Computed values

formula; system; method; remark; ΔE_seg from a substitutional site in bulk RuAl (negative = attractive) [eV]
substitutional Sn at the Al site of the Σ5 (310)[001] symmetric tilt grain boundary in CsCl-type RuAl; solute on the most highly compressed Al site, 0.84 nm² of boundary per solute atom; r2SCAN meta-GGA; not checked against measurements; 0.45